hcp Rh(0001) surface, 11.0 Å thick film; LDA (remark: doubtful: it includes the strain energy of another functional's geometry); surface energy 2.57 J/m2